Task: estimate the EAM (force field) result for monoclinic Co$_{3}$NiCu$_{4}$ (C2, no. 5) (-0.5% biaxial strain in the (100) plane).
Answer: energy relative to the unstrained cell 0.571 meV/atom and mean in-plane stress, positive in tension -1.631 GPa

Q: What does MACE-MPA-0 (machine-learned potential) give for orthorhombic ordered Hf$_{0.25}$Zr$_{0.25}$Ti$_{0.5}$O$_{2}$ (Imm2, no. 44) (+1.6% biaxial strain in the (001) plane)?
A: The energy relative to the unstrained cell is 5.719 meV/atom and the mean in-plane stress, positive in tension is 4.717 GPa.

Q: What does EAM (force field) give for 2H-Au (+1% biaxial strain in the (11-20) plane)?
A: The energy relative to the unstrained cell is 1.853 meV/atom and the mean in-plane stress, positive in tension is 1.819 GPa.

Q: What does PET-OMAD-S (machine-learned potential) give for InGa2Al2As5 (Cm) (+2% biaxial strain in the (001) plane, other dimensions held)?
A: The energy relative to the unstrained cell is 8.295 meV/atom and the mean in-plane stress, positive in tension is 2.669 GPa.

Task: estimate the PET-MAD-S 1.6 (machine-learned potential) result for tetragonal TlScF$_{4}$ (P4/mmm, no. 123) (+2% uniaxial strain along [001]).
Answer: energy relative to the unstrained cell 1.600 meV/atom and uniaxial stress, positive in tension 1.390 GPa

Q: What does PBEsol give for a sheet of GeSnS2Se2 (-2.4% uniaxial strain along a shortest lattice vector)?
A: The energy relative to the unstrained cell is 5.341 meV/atom and the uniaxial stress, positive in tension is -1.878 N/m.

Task: estimate the PET-OMat-S (machine-learned potential) result for rhombohedral TaWC$_{2}$ (R-3m, no. 166) (+0.8% uniaxial strain along [1-100]).
Answer: energy relative to the unstrained cell 0.978 meV/atom and uniaxial stress, positive in tension 3.431 GPa

Task: estimate the PET-OMAD-S (machine-learned potential) result for HgZnTe2 (P3m1) (+1.5% biaxial strain in the (0001) plane).
Answer: energy relative to the unstrained cell 3.402 meV/atom and mean in-plane stress, positive in tension 1.154 GPa

Task: estimate the PBEsol result for B20 FeSi (+1.6% biaxial strain in the (001) plane).
Answer: energy relative to the unstrained cell 7.407 meV/atom and mean in-plane stress, positive in tension 6.871 GPa

Q: What does PET-OMat-S (machine-learned potential) give for beta-pyrochlore CsW$_{2}$O$_{6}$ (+2% biaxial strain in the (001) plane, other dimensions held)?
A: The energy relative to the unstrained cell is 10.67 meV/atom and the mean in-plane stress, positive in tension is 5.069 GPa.

Q: What does PET-OMat-S (machine-learned potential) give for orthorhombic NbTiMoN$_{3}$ (Amm2, no. 38) (+1.6% biaxial strain in the (001) plane)?
A: The energy relative to the unstrained cell is 11.13 meV/atom and the mean in-plane stress, positive in tension is 10.54 GPa.

Q: What does GFN1-xTB (tight binding) give for ω-Ti (-0.8% biaxial strain in the (11-20) plane)?
A: The energy relative to the unstrained cell is 1.445 meV/atom and the mean in-plane stress, positive in tension is -1.945 GPa.

Q: What does PBE give for cubic HfPtSi (F-43m, no. 216) (+1% uniaxial strain along [001])?
A: The energy relative to the unstrained cell is 0.723 meV/atom and the uniaxial stress, positive in tension is 1.261 GPa.

Q: What does PET-OMat-S (machine-learned potential) give for monoclinic Ga$_{4}$Al$_{2}$PAs$_{5}$ (Cm, no. 8) (+3% biaxial strain in the (100) plane, other dimensions held)?
A: The energy relative to the unstrained cell is 19.53 meV/atom and the mean in-plane stress, positive in tension is 4.205 GPa.

Task: estimate the PET-OMat-S (machine-learned potential) result for Na2PdC2 (P-3m1) (-1.2% biaxial strain in the (0001) plane).
Answer: energy relative to the unstrained cell 1.231 meV/atom and mean in-plane stress, positive in tension -0.907 GPa

Task: estimate the rigid-ion Morse (force field) result for monoclinic ordered Sn$_{0.25}$Si$_{0.75}$O$_{2}$ (C2/m, no. 12) (+1% biaxial strain in the (100) plane, other dimensions held).
Answer: energy relative to the unstrained cell 3.746 meV/atom and mean in-plane stress, positive in tension 6.419 GPa

Task: estimate the PET-OMat-S (machine-learned potential) result for rhombohedral Si$_{2}$CGe (R3m, no. 160) (+1.5% uniaxial strain along [0001]).
Answer: energy relative to the unstrained cell 1.739 meV/atom and uniaxial stress, positive in tension 2.417 GPa

Task: estimate the PBEsol result for Sr2SnTiO6 (Fm-3m) (-1.2% uniaxial strain along [110]).
Answer: energy relative to the unstrained cell 1.499 meV/atom and uniaxial stress, positive in tension -3.011 GPa

Task: estimate the Stillinger-Weber (force field) result for Cd2Zn3S3Se2 (R3m) (-0.8% biaxial strain in the (0001) plane).
Answer: energy relative to the unstrained cell 1.263 meV/atom and mean in-plane stress, positive in tension -1.107 GPa

Q: What does MACE-MPA-0 (machine-learned potential) give for β′-MoO$_{3}$ (P2$_{1}$/c, no. 14) (+0.5% biaxial strain in the (001) plane) (remark: doubtful)?
A: The energy relative to the unstrained cell is 0.110 meV/atom and the mean in-plane stress, positive in tension is 0.257 GPa.

Q: What does EAM (force field) give for monoclinic ordered W$_{0.625}$Mo$_{0.375}$ (P2, no. 3) (+3.38% shear strain between [001] and [010])?
A: The energy relative to the unstrained cell is 8.015 meV/atom and the shear stress is 4.806 GPa.

Task: estimate the SevenNet-0 (machine-learned potential) result for orthorhombic ordered Ta$_{0.5}$Nb$_{0.5}$As$_{0.5}$P$_{0.5}$ (Imm2, no. 44) (-0.5% biaxial strain in the (100) plane).
Answer: energy relative to the unstrained cell 0.744 meV/atom and mean in-plane stress, positive in tension -1.400 GPa

Q: What does GFN1-xTB (tight binding) give for orthorhombic ordered InP$_{0.75}$Sb$_{0.25}$ (Amm2, no. 38) (+1.2% uniaxial strain along [010])?
A: The energy relative to the unstrained cell is 0.668 meV/atom and the uniaxial stress, positive in tension is 0.662 GPa.

Task: estimate the LDA result for rhombohedral AlBN$_{2}$ (R3m, no. 160) (+0.5% uniaxial strain along [0001]).
Answer: energy relative to the unstrained cell 0.407 meV/atom and uniaxial stress, positive in tension 3.290 GPa